Simulation summary

Calculations on H₂O(ads) → OH(ads) + H(ads) on Ir(211) with 1.6 nm⁻² of preadsorbed hexafluoroacetylacetonate (1.82 nm² cell, hfac: hexafluoroacetylacetonate) with r2SCAN+rVV10//rev-vdW-DF2 (remark: the same calculation in rev-vdW-DF2 missed its lab check on clean surfaces' barriers) yield an activation barrier from the adsorbed reactant of 1.02 eV and a reverse activation barrier from the separately adsorbed products of 1.34 eV. With r2SCAN with HSE06 band edges, we obtain for a Ti_Al center in luzonite-type Ga₀.₇₅Al₀.₂₅As (ordered compound, μ_i set to the pure elements) (remark: not checked against measurements) a formation energy with Fermi level in mid gap of 0.82 eV and a most stable charge with Fermi level in mid gap of 0.00 e. With PBEsol ΔSCF on r2SCAN+rVV10 geometries, we obtain for a surface O atom (bonded to 4 Mg, and to Si of the adsorbate; 0.6 Å above the adsorbate-free surface's top heavy atom) beside intact adsorbed SiHCl3 on bare MgO(100) surface (coverage 0.71 × 10¹⁴ cm⁻²) (remark: its lab check passed, but had no case like this; a bond of the surface opens) a core-level O 1s binding energy (from the vacuum level of the adsorbate-free surface, calibrated to one measured line) of 536.00 eV and a core-level O 1s binding-energy shift (relative to the substrate's own line) of 1.96 eV. Calculations on F-decorated O vacancy near the interface of amorphous HfO₂ on amorphous SiO₂ (5.5 angstroms inside the SiO₂ (amorphous) from interface 1) with r2SCAN (remark: one site in one model; the same calculation in HSE06 missed its lab check) yield a transition level above valence band of amorphous HfO2 (+1/-1) of 3.31 eV. With PBE0-D3(BJ)//ωB97X-D3(BJ), we obtain for the protonolysis reaction SiHCl₂OH(g) + H₂O(g) → SiHCl(OH)₂(g) + HCl(g) a reaction enthalpy at 298 K of -9.9 kJ/mol. With r2SCAN+rVV10, we obtain for a C atom (bonded to 3 H and N; C-N 1.49 Å; one of 6 alike) of intact adsorbed Ti(NMe2)4 on bare (0001)-oriented β-Si₃N₄ surface (coverage 0.67 × 10¹⁴ cm⁻²) (remark: the surface is metastable, as it has a lower form; at best metastable, as a reacted form is lower) a shortest bond length C-H of 1.09 Å, a longest bond length C-H of 1.10 Å and a height above the adsorbate-free surface's top heavy atom of 1.9 Å. With r2SCAN+rVV10, we obtain for a hexagonal wurtzite Al₀.₆₇Sc₀.₃₃N(0001) slab between the Ti-terminated (111) surfaces of two TiN electrodes shorted together (8 cation planes thick, ordered alloy with zigzag chains of the rarer cation, rock-salt TiN strained to fit the film, abrupt single-domain model, with 1 N removed and 1 O added for each outermost cation at its top interface, polarized away from the top interface) (remark: the same calculation in HSE06 missed its lab check; the electrode is strained by up to 5.6%) an electron barrier (interface that the polarization points away from) of 1.08 eV, an electron barrier (interface that the polarization points toward) of 1.77 eV, a hole barrier (interface that the polarization points away from) of 2.32 eV and a hole barrier (interface that the polarization points toward) of 1.63 eV. With PBEsol ΔSCF on r2SCAN+rVV10 geometries, we obtain for an Al atom (in CH3Al; bonded to C, and to N of the surface) of the adsorbed product of the step AlMe2* → AlMe* + Me* (earlier: AlMe3 monomer dissociates at its bond to Me) on bare TiN(100) (coverage 0.86 per nm²) (remark: not checked against measurements; the program warned about the relaxation's electronic state; the product may have lower forms) a core-level Al 2p3/2 binding-energy shift (relative to Al bonded to 3 C in gaseous AlMe3, after adding the adsorbate-free surface's work function) of -3.98 eV. Calculations on non-polar orthorhombic (Pbcn) HfO2 with Ti on 12.5% of the cation sites (clamped to the polar phase's (001) plane at 0% biaxial strain, in its own lowest orientation, one quasi-random Hf28Ti4O64 cell) with r2SCAN+rVV10 (remark: not checked against measurements) yield an energy relative to the polar Pca21 film of 46.4 meV per formula unit. With HISS, we obtain for interstitial O in amorphous InGaZnO4 of low density (5.53 g/cm³) (at a site where it rests at charge 0 as a peroxide ion, with O bonded to Ga at 1.94 Å, In at 2.19 Å, and O bonded to Ga at 2.02 Å, In at 2.14 Å, Fermi level at the conduction band minimum, against ½O2) (remark: a learned potential made the glass; not checked against measurements, and a related check on crystals missed; a single hole may be bound too weakly; one site in one model) a formation energy (charge -1) of 0.01 eV. Calculations on an O vacancy near the interface of amorphous Al2O3 on amorphous SiO2 (0.5 Å into the amorphous Al2O3 from interface 2) with HISS (remark: one site in one model; includes a wider rearrangement of the stack; a lower structure may be missing; the same calculation in HSE06 missed its lab check) yield a transition level above valence band of amorphous Al2O3 (+2/0) of 4.11 eV. With HSE06, we obtain for an O₂ molecule at an interstitial site in amorphous InGaZnO with an In:Ga:Zn ratio of 1:1:2 (adjacent to a void, where the charge 0 state is a triplet O₂ molecule with no metal bound to either O, Fermi energy at the conduction band edge, relative to gaseous O₂) (remark: a learned potential made the glass; not checked against measurements, and a related check on crystals missed; without dispersion; one site in one model) a formation energy (charge 0) of 1.17 eV. Calculations on an F atom (in F2S, which has no bond to the surface; bonded to S; one of 2 alike) of reacted SF4 (split into F2S (with no bond to the surface) and 2 × F (on Si)) on (OH + H)/Si(100)-(2×1) (one pair per dimer, all OH on one side of the row) (coverage 0.85 × 10¹⁴ cm⁻²) with r2SCAN ΔSCF on r2SCAN+rVV10 geometries (remark: not checked against measurements; the surface is metastable, as it has a lower form; other products may be lower; less sure, as electrons probably drifted into a level that the hole pulls down; a charge-transfer final state, so the main line may lie higher) yield a core-level F 1s binding-energy shift (relative to F bonded to S in gaseous SF4, a mean over 4 such atoms) of -2.47 eV and a final-state (screening) part of the F 1s shift (relative to F bonded to S in gaseous SF4, a mean over 4 such atoms) of -2.29 eV. Calculations on an O atom (bonded to 3 Al at 1.76 to 1.86 Å; 3.3 Å from the defect's centre; 1.7 Å into the amorphous Al2O3 from the interface) at a Ga dangling bond (backed by three As) with added F (charge 0; 0.6 Å into the In0.5Ga0.5As from the interface) in a stack of Al₂O₃/In₀.₅Ga₀.₅As(110) interface with r2SCAN ΔSCF on HSE06 geometries (remark: atoms' shifts narrowly missed their lab check; one small model of the interface; the alloy is an ordered stand-in) yield a core-level O 1s binding-energy shift (relative to the same atom without the defect) of -0.39 eV. With HISS, we obtain for a Si vacancy near the interface of SiO2 on Si0.75Ge0.25(110) strained to Si (2.9 Å into the Si0.75Ge0.25 from interface 1) (remark: one site in one model; a metastable level in HSE06; includes a wider rearrangement of the stack; the carrier is trapped on other atoms nearby; its rebonding leaves an atom further out short of a bond; the same calculation in HSE06 missed its lab check) a transition level above valence band of Si0.75Ge0.25 (0/-1) of 0.95 eV. With rev-vdW-DF2, we obtain for TaI5 adsorbed on Al-terminated Al3Ta(110) precovered with 5.0 C2H5 per nm² (1.4 nm² cell) a longest Ta-I bond length within the adsorbate of 2.72 Å. With r2SCAN+rVV10, we obtain for one NH3 molecule in amorphous SiO2 with one OH group to six Si (modelled as Si36O75H6) (at one cell's bottleneck, centred 2.04 Å from the nearest atom of the undisturbed glass, closest contact H to O 2.18 Å) (remark: the glass is a bond-switching model; one of the path's saddles is unconfirmed, so the barrier may be too low; a lower path may be missing) a length of the hop over the barrier of 2.6 Å, a largest net move of an atom of the glass in the hop over the barrier of 1.5 Å, a barrier of that single hop from its shallower side (at coarser settings) of 0.18 eV and a barrier of that single hop from its deeper side (at coarser settings) of 0.25 eV. Calculations on the removal of one surface atom as GeO(g) on Ge(111):Cl (1 ML Cl on the top Ge atoms) after adsorption of 0.8 O per nm² (1.25 nm² supercell) with rev-vdW-DF2//r2SCAN+rVV10 (remark: not checked against measurements; a rebuilt layer, which a real surface needn't reach; an upper bound) yield a removal energy (at the easiest site found, with any ligands taken from the surface) of 2.43 eV. Calculations on an Ir_Ru center in RuAl (ruthenium monoaluminide) in Pm3̄m with RPBE on r2SCAN geometries (remark: not checked against measurements) yield a solution energy (against bulk Ir and bulk Ru) of -0.82 eV. With HSE06 ΔSCF on r2SCAN geometries, we obtain for an In_P center in zinc-blende indium monophosphide in F4̄3m (charge -2, atom: In with 4 In at 2.61 to 2.62 Å, part of the defect) (remark: such values missed their lab check, which had only other elements; one k-point can split like atoms by about 0.3 eV) a core-level In 3d binding-energy shift (relative to the perfect crystal) of -2.20 eV. Calculations on W on Hf's site in HfO2 in Pca21 (net spin 1 μB at charge +1 and 2 μB at charge 0) with HISS (remark: this method missed its lab check) yield a transition level above valence band (+1/0) of 3.86 eV and a transition level below conduction band (+1/0) of 3.11 eV. Calculations on the reaction MoI* + H* → Mo* + HI* on Mo/Si-terminated tetragonal MoSi2(110) with optB88-vdW//rev-vdW-DF2 (remark: this method puts whole depositions too far uphill) yield a reaction energy (each species adsorbed separately) of 1.78 eV. With r2SCAN on HSE06 geometries, we obtain for F on O's site next to Y on Zr's site in monoclinic ZrO2 in P21/c (charge -1, spin 1/2, on the O site with 3 Zr at a mean 2.09 Å, about C1 symmetry, nucleus: Zr with 6 O at 2.09 to 2.30 Å and 1 F at 2.18 Å, with the most spin) (remark: not checked against measurements) a quadrupole coupling eQVzz/h of ⁹¹Zr of -16.6 MHz. With LAK on r2SCAN geometries, we obtain for a Zn atom (bonded to 4 O at 1.89 to 2.02 Å) in amorphous oxide with a metal composition of In:Ga:Zn = 2:1:2 (defect-free, melt-quenched sample 5) (remark: such values missed their lab check; a learned potential made the glass; the sign means little, as η is near 1) a quadrupole coupling C_Q of ⁶⁷Zn of -15.9 MHz. With binary-encounter-Bethe (BEB) theory on G0W0 levels//ωB97X-D3(BJ), we obtain for gaseous PbF (name: lead monofluoride) (remark: not checked against measurements; too low, as an outer core shell is left out) a total electron-impact ionization cross section at 8 eV of 0.262 Å², a total electron-impact ionization cross section at 10 eV of 0.765 Å², a total electron-impact ionization cross section at 12 eV of 1.16 Å², a total electron-impact ionization cross section at 15 eV of 1.93 Å², a total electron-impact ionization cross section at 20 eV of 3.12 Å² and a total electron-impact ionization cross section at 30 eV of 4.57 Å². With HSE06, we obtain for the Ga_Al-Ge_Al complex in 2H-aluminium nitride (charge 0, spin 1/2, about Cs symmetry, nucleus: N with 4 Al at 1.88 to 1.89 Å, 4.8 Å from the atom with the most spin) (remark: this charge is never the stable one) a quadrupole coupling eQVzz/h of ¹⁴N of -0.15 MHz, a field-gradient asymmetry η of 0.85, a net spin on the atom (in its Voronoi cell) of 0.010 electrons, a net s spin on the atom (in its PAW sphere) of 0.003 electrons and a net p spin on the atom (in its PAW sphere) of 0.004 electrons. Calculations on the gas-phase reaction Al(GeH3)Cl2 → AlCl2 + GeH3 with a collision-limit estimate on ωB97M-V//PBE0-D3(BJ) (remark: not checked against measurements) yield a log10 of an upper bound on the high-pressure rate constant in s⁻¹ (200 °C) of -14.1, a log10 of an upper bound on the high-pressure rate constant in s⁻¹ (300 °C) of -8.5 and a log10 of an upper bound on the high-pressure rate constant in s⁻¹ (400 °C) of -4.7. With harmonic transition-state theory on r2SCAN+rVV10//rev-vdW-DF2, we obtain for the reaction Ir(C2H4)2(Cp)* → Ir(cyclo[CCHCHCHCH])(C2H4)2* + H* on Si-terminated IrSi(011) (axes b < a < c) (remark: the same calculation in rev-vdW-DF2 missed its lab check on barriers; an adsorbate's ring lies on the surface, and has nearly left its metal; the barrier may be far too high, as the path may not begin at the reactant's lowest pose) a log10 of the backward rate constant in s⁻¹ (300 °C, per site at unit coverages) of -7.5. With r2SCAN, we obtain for Ge on Si's site next to interstitial O in alpha-quartz SiO2 in P3221 (in its lowest form at each charge) (remark: the supercell may bias an open shell's anisotropy; not checked against measurements) a slope of the formation energy with tensile biaxial strain in the (001) plane (charge -1, Fermi level at the valence band top) of -51 meV/%, a slope of the formation energy with tensile strain under uniaxial stress along [100] (charge -1, Fermi level at the valence band top, minimum over orientations) of -30 meV/% and a slope of the formation energy with tensile strain under uniaxial stress along [100] (charge -1, Fermi level at the valence band top, maximum over orientations) of -4 meV/%. With HSE06, we obtain for a Tc-for-Ga substitution in β-Ga₂O₃ (charge +3, spin 1/2, on the Ga site with 4 O at a mean 1.84 Å, about Cs symmetry, nucleus: Tc with 4 O at 1.73 to 1.76 Å, part of the defect and with the most spin) (remark: transition-metal guests' couplings missed their lab check; the orbital term is left out, and may be large) an axial ⁹⁹Tc hyperfine coupling b (A∥ = a + 2b) of 113 MHz. Calculations on an In atom (bonded to 6 O at 2.09 to 2.53 Å) in amorphous In-Ga oxide (In:Ga = 2:1) (defect-free, quenched sample 6) with LAK on r2SCAN geometries (remark: such values missed their lab check, which had only other elements; a learned potential made the glass) yield a quadrupole coupling C_Q of ¹¹⁵In of -208 MHz. Calculations on the Mg_Al-Zr_Al complex in alpha-aluminum(III) oxide in R3̄c (lowest-energy configuration for each charge state) with HSEsol (remark: not checked against measurements) yield a relaxation volume (charge 0) of 13.9 Å³, a slope of the formation energy with tensile biaxial strain in the (001) plane (charge 0) of -393 meV/%, a slope of the formation energy with tensile strain under uniaxial stress along [100] (charge 0, minimum over orientations) of -149 meV/% and a slope of the formation energy with tensile strain under uniaxial stress along [100] (charge 0, maximum over orientations) of -128 meV/%.